Simulation summary

HSE gives the As(O) defect in ZnO (zinc monoxide) (charge +1, spin 1, about C1 symmetry, nucleus: As with 4 Zn at 2.35 to 2.47 Å, part of the defect and with the most spin) (remark: the isotropic part lacks core polarization; in a test radical the isotropic part was over 25% off the all-electron value) a ⁷⁵As isotropic hyperfine coupling constant a_iso of -90.4 MHz and a ⁷⁵As anisotropic HFCC (A∥ − A_iso)/2 of -111 MHz. HSE gives the N(O) defect in c-diindium trioxide (charge +3, spin 1, about C1 symmetry, nucleus: In with 5 O at 2.06 to 2.37 Å and 1 N at 2.32 Å, 2.32 Å from the atom with the most spin) a CQ(¹¹⁵In) of 481 MHz, a ηQ of 0.19, a spin density integrated over the atom's Voronoi cell of 0.013 electrons, a Ns↑ − Ns↓ in the atom's PAW sphere of -0.003 electrons, a p contribution to the site's PAW-sphere spin magnetisation of -0.002 electrons and an integrated d spin density inside the atomic PAW sphere of 0.011 electrons. PBEsol (partly with r2SCAN force constants) + T-matrix and Boltzmann transport predicts that Pb on C's site in 3C-SiC (F-43m) (neutral) (remark: the same calculation in r2SCAN missed its lab check; rough, as it's largely extrapolated to long waves) has a κL at 300 K with 1 × 10²¹ defects/cm³ of 34.6 W/mK. r2SCAN+rVV10 gives the band of the rock of CH3 bonded to N (the highest in wavenumber of 3 such; 3 modes per cell) at the reacting site after the step N-H* + Hf(NMe2)4 → N-Hf(NMe2)3* + HNMe2 on AlN(10-10) surface with each top-layer Al capped by one NH2 and each top-layer N by one H (simulation cell of 0.9 nm²) (remark: noisy force constants; the product may have lower forms) an intensity-weighted harmonic frequency ΣI_iω_i/ΣI_i of 1260 cm-1 and a harmonic band position after H → D exchange of 1142 cm-1. LAK predicts that NiAs-type lanthanum monoiodide (geometry optimized at the r²SCAN level) (remark: the structure isn't fully relaxed; without dispersion, so weakly bound layers or chains may lie too far apart) has a ballistic-limit conductance per cross-sectional area, current crossing the (0001) plane of 0.109 ×10¹⁵ S/m², a ballistic-limit conductance per cross-sectional area, current crossing the (10-10) plane of 0.239 ×10¹⁵ S/m², a ballistic-limit conductance per cross-sectional area, current crossing the (11-20) plane of 0.243 ×10¹⁵ S/m² and a ballistic-limit conductance per cross-sectional area, current crossing the (10-11) plane of 0.229 ×10¹⁵ S/m². r2SCAN ΔSCF on r2SCAN+rVV10 geometries predicts that a Ga atom (in C2H6Ga; bonded to 2 C, and to Cl of the surface) of reacted GaMe3 (split into C2H6ClGa (with Cl from the slab, with no bond to the surface) and CH3 (on Si)) on Si(100)-(2×1), with one Cl on each dimer atom (coverage 0.85 per nm²) (remark: not checked against measurements; other products may be lower) has a ΔBE(Ga 2p3/2) relative to Ga bonded to 3 C in GaMe3(g) of 0.04 eV, an initial-state part of the Ga 2p3/2 shift (relative to Ga bonded to 3 C in gaseous GaMe3) of 1.16 eV and a final-state (screening) part of the Ga 2p3/2 shift (relative to Ga bonded to 3 C in gaseous GaMe3) of -1.12 eV. HSE predicts that interstitial Zn in zinc-blende GaAs (F-43m) (remark: a lower state may be missing; this method missed its lab check) has a highest stable charge q of 2 e and a q_min (lowest stable charge state) of 0.00 e. PBE0-D3(BJ)//ωB97X-D3(BJ) gives the gas-phase dissociation TaH2Cl → TaHCl + H (remark: not checked against measurements; a ground state's spin is unsure) a BDE at 0 K of 3.12 eV. r2SCAN + SOC + a Boltzmann size-effect model predicts that TaPd2 (Immm) (averaged over orientations, single crystal with fully diffuse surfaces) (remark: not checked against measurements; its bulk resistivity comes from a calculation that missed its lab check) has an electrical resistivity as a 5 nm thin film at 295 K of 33.2 μΩ cm, an electrical resistivity as a 10 nm thin film at 295 K of 26.3 μΩ cm, an electrical resistivity as a 20 nm thin film at 295 K of 22.6 μΩ cm and an electrical resistivity as a 50 nm thin film at 295 K of 20.3 μΩ cm. B2GP-PLYP-D3(BJ)//ωB97X-D3(BJ) gives the gas-phase dissociative ionization e⁻ + Ga(allyl)2 → Ga(allyl) + allyl⁺ + 2 e⁻ (remark: not checked against measurements) a reaction threshold energy from thermochemistry at 0 K of 8.61 eV. r2SCAN+rVV10 on rev-vdW-DF2 geometries predicts that an ordered monolayer of the aminosilane C16H34F3NSi (O-H* + R-SiMe2(NMe2) → O-SiMe2R* + HNMe2, R = 12,12,12-trifluorododecyl) on α-SiO2(0001) (quartz) bearing 9.7 geminal Si-OH groups per nm² (surface density 3.25 molecules per nm², 2 in each cell) (remark: this kind of calculation missed its lab check; such changes were mostly too negative) has a coating-induced work function change Δφ from the vacuum level shift under flat-band conditions of 0.29 eV. PBEsol + Boltzmann transport predicts that flat, adsorbate-free fcc Rh(110) surface (smallest surface unit cell) (remark: the same calculation in r2SCAN missed its lab check) has a complement of the specularity parameter, 1 - p (0 for specular scattering) of 0.512, a one surface's contribution to (ρ − ρ0)d in a thick film, averaged over all current directions of 3.07 μΩ cm nm, an excess resistivity × film thickness per surface, thick-film limit, for current flow along [1-10] of 2.23 μΩ cm nm, an excess resistivity × film thickness per surface, thick-film limit, for current flow along [001] of 3.90 μΩ cm nm, a 1 - p, unrelaxed (0 for a specular surface) of 0.556 and a surface-scattering contribution to the resistivity–thickness product per surface, thick-film limit, for fully diffuse scattering (p = 0) of 6.00 μΩ cm nm. r2SCAN+rVV10 gives polar Pca2₁ Hf0.5Zr0.5O2 containing Y on 6.25% of cation sites together with compensating O-site vacancies on 1.56% of O sites (in-plane lattice fixed to the polar phase's (001) plane at 0% biaxial strain, most stable orientation of this phase, one Hf15Zr15Y2O63 special quasirandom structure) (remark: not checked against measurements) an energy difference from the polar Pca2_1 film, E − E_film(Pca2_1) of 0.0 meV per formula unit. TASK on r2SCAN geometries predicts that Si3Ge (P-4m2) with Ga on 1.04% of the Si sites (3.8×10²⁰ cm⁻³) (ordered alloy, periodic array of neutral dopants, site beside 2 Si and 2 Ge, at the undoped r2SCAN lattice, site symmetry mm2, no spin-orbit coupling) (remark: not checked against measurements; another form is close in energy, and other methods may prefer it) has a Fermi level position below the VBM in a rigid-band model of the undoped host with the same number of holes of 0.209 eV and a D(EF) for rigid bands of the pure host at matched hole density of 3e+21 per eV per cm³. r2SCAN-D4//ωB97X-D3(BJ) gives the gas-phase dissociative electron attachment e⁻ + Sn(tBu)(NMe2)3 → Sn(NMe2)3 + tBu⁻ (remark: not checked against measurements) a reaction threshold energy from thermochemistry at 0 K of 1.90 eV. scalar-relativistic r2SCAN predicts that a free pair of neutral iridium atoms (zero of energy at infinitely separated atoms, lowest electronic state obtained) (remark: not checked against measurements; lacks spin-orbit coupling, which matters here) has an interaction energy at a separation of 1.8 Å of 0.442 eV, an interaction energy at a separation of 2 Å of -3.429 eV and an interaction energy at a separation of 2.2 Å of -4.129 eV. HSE06-D3(BJ)//r2SCAN+rVV10 predicts that the reaction HfCl2* + 2 F* → HfF2Cl2(g) at the added Hf atom (originally bonded to 6 F) on HfF4(100) carrying one additional HfF4 formula unit (cell area 1.52 nm²) (remark: not checked against measurements) has an E_des(etch product) of 1.47 eV. r2SCAN+rVV10 predicts that Al-substituted m-phase ZrO2 (P21/c) with an Al cation fraction of 6.25% and a compensating O-vacancy fraction of 1.56% (unstressed, disorder represented by a single Zr30Al2O63 quasirandom cell) has an average Z*_Born(Al) of 3.34 e, an average Z*_Born(Zr) of 5.24 e and an average Z*_Born(O) of -2.60 e. ωB97M-V/SMD//B3LYP-D4 with 12 explicit outer waters plus a DLPNO-CCSD(T) correction found without them gives the aqueous equilibrium [SbCl3(H2O)] + Cl⁻ ⇌ [SbCl4(H2O)]⁻ (remark: the same calculation in ωB97M-V/SMD missed its lab check; the method's mean absolute error on like measurements is 2.3 log units) a common logarithm of the equilibrium binding constant at 25 °C of 0.5. LAK on r2SCAN geometries predicts that a Zn atom (bonded to 4 O at 1.87 to 2.02 Å) in low-density amorphous InGaZnO4 (5.24 g/cm³) (defect-free, melt-quenched sample 3) (remark: such values missed their lab check; a learned potential made the glass) has a ⁶⁷Zn quadrupole coupling constant (C_Q) of 30.4 MHz. r2SCAN+rVV10 gives amorphous HfO2 with 7.5 oxygen atoms per nm² of its clean surface exchanged for chlorine at 2 Cl per O (cell area 1.20 nm²) (remark: a rebuilt layer, which a real surface needn't reach; one patch of a glass that a learned potential made; the slab may be too thin) a change in the vacuum level from the unmodified surface, with potentials aligned deep in the slab of 2.04 eV. r2SCAN ΔSCF on r2SCAN+rVV10 geometries predicts that a C atom (in C5H7O2; bonded to O and 2 C; one of 2 alike) of reacted acetylacetone (enol) (split into C5H7O2 (on Al) and H (on O)) on clean (0001)-oriented α-Al2O3 surface (surface concentration Γ = 0.73 nm⁻²) (remark: not checked against measurements; other products may be lower) has an initial-state part of the C 1s shift (relative to C bonded to O and 2 C in gaseous Hacac, 1.31, 1.38 and 1.49 Å from its heavy neighbours) of 0.82 eV. r2SCAN with semicore states gives an O atom (bonded to 2 In and 1 Zn at 1.94 to 2.13 Å) in amorphous In-Ga-Zn oxide (In:Ga:Zn = 2:1:3) (defect-free, quenched sample 1) (remark: such values missed their lab check; a learned potential made the glass) a nuclear quadrupole coupling constant C_Q of ¹⁷O of 4.66 MHz. r2SCAN-D4//ωB97X-D3(BJ) predicts that the O⁻ + PI⁺ ion-pair channel of gas-phase POI under electron impact (remark: not checked against measurements) has a reaction threshold energy from thermochemistry at 0 K of 13.45 eV. rev-vdW-DF2 on r2SCAN+rVV10 geometries predicts that single K atom on freestanding 1T-TiS2 monolayer with two S vacancies at nearest sites on opposite faces (remark: the same calculation in r2SCAN+rVV10 missed its lab check; the empty opening is metastable) has a transition-state energy relative to the isolated atom, for passage through the sheet of -0.59 eV and an energy of the penetration transition state referenced to the adatom on the pristine sheet of 2.62 eV. HSE06 on r2SCAN geometries gives Bi-doped 4H-SiC (P6₃mc, 3.0×10²¹ cm⁻³, 6.25% of C sites substituted) (periodically repeated neutral dopants, h site coordinated by 4 Si, r2SCAN lattice constants of the pristine host, site symmetry 3m, no SOC) (remark: not checked against measurements; another form is close in energy, and other methods may prefer it; the valence band edge is ill-defined) a calculated mean energy of the second-lowest majority-spin Bi p level in the gap (above the valence band edge) of 1.75 eV, a calculated bottom of the second-lowest majority-spin Bi p level in the gap (above the valence band edge) of 1.73 eV, a calculated top of the second-lowest majority-spin Bi p level in the gap (above the valence band edge) of 1.78 eV, a filling of the second-lowest majority-spin Bi p level in the gap of 100 % and a share on Bi of the second-lowest majority-spin Bi p level in the gap of 42 %. r2SCAN-D4//ωB97X-D3(BJ) predicts that gas-phase ligand exchange between RuCl2(CO)3 and BH3 to form RuHCl(CO)3 and BH2Cl (remark: not checked against measurements) has a ΔH_rxn at 298 K of -77.5 kJ/mol. optB88-vdW//rev-vdW-DF2 gives the reaction AlH(hfac)* → AlH* + hfac* on Ir(111) (hfac: hexafluoroacetylacetonate) (remark: this method puts whole depositions too far uphill; a bond is so stretched that an adsorbate may be little more than its pieces) a reaction energy at infinite separation of the adsorbed species of 1.43 eV. rev-vdW-DF2 on r2SCAN+rVV10 geometries gives one N2 molecule in hydrogenated amorphous silicon carbide (a-SiC:H, 42 at.% H, Si40C44H60 cell) (closest guest–host pair N···H at 2.11 Å, in one cell's bottleneck centred 1.39 Å from the nearest atom of the glass without the guest) (remark: not checked against measurements; the glass is a bond-switching model) a permeation barrier (highest point on the lowest-barrier path through the glass, relative to the free gas) of 1.19 eV and a diffusion energy barrier ΔE_diff (top of the easiest pathway through the glass, with the lowest-energy site as zero) of 1.34 eV. RPBE-D3//r2SCAN+rVV10 gives HfCp2Me2 adsorbed on β-Si3N4(0001) with 6.0 F and 6.0 NH per nm² (coverage 0.67 per nm², reacted: split into HfC11H13F (with F from the surface, unbound) and CH3 (on Si), 1 Hf-C bond opened) (remark: not checked against measurements; other products may be lower) a reactive adsorption energy relative to the gas-phase molecule (negative = exothermic) of -1.47 eV. r2SCAN+rVV10 predicts that La-substituted m-phase Hf0.5Zr0.5O2 (P21/c) with a La cation fraction of 6.25% and a compensating O-vacancy fraction of 1.56% (in-plane lattice fixed to the polar phase's (001) plane at +2% biaxial strain, most stable orientation of this phase, one Hf15Zr15La2O63 special quasirandom structure) has a theoretical density of 7.799 g/cm^3 and an effective frequency of the polar phonons of 326 cm-1. rev-vdW-DF2 predicts that an adlayer of NH on Al/Ru-terminated RuAl(110) (1.01 nm² cell) (remark: not checked against measurements) has an average formation energy per adsorbate at a coverage of 1.0 nm⁻², relative to gas-phase NH3 and H2 of -0.56 eV, an average formation energy per adsorbate at a coverage of 3.9 nm⁻², relative to gas-phase NH3 and H2 of -0.57 eV, an average formation energy per adsorbate at a coverage of 5.9 nm⁻², relative to gas-phase NH3 and H2 of -0.52 eV, an average formation energy per adsorbate at a coverage of 7.9 nm⁻², relative to gas-phase NH3 and H2 of -0.45 eV, an average formation energy per adsorbate at a coverage of 9.9 nm⁻², relative to gas-phase NH3 and H2 of -0.38 eV and an average formation energy per adsorbate at a coverage of 11.8 nm⁻², relative to gas-phase NH3 and H2 of -0.32 eV.